First-principles data

compound; symmetry; method; average volume per atom [A^3/atom]
TiRh4Zn2Al; P4/mmm, #123; r2SCAN; 13.5